* Si6CSnGe4 (Cm): r²SCAN (remark: doubtful: it includes the strain energy of another functional's geometry) energy of mixing ΔE_mix (reference states: Si6CSn5 and Si6CGe5, both in space group Cm) 9.500 meV/atom
* Si6CSn3Ge2 (Cm): PBE (remark: doubtful: the cell and its end members may not have kept one structure) energy of mixing ΔE_mix (reference states: Si6CSn5 and Si6CGe5, both in space group Cm) 61.89 meV/atom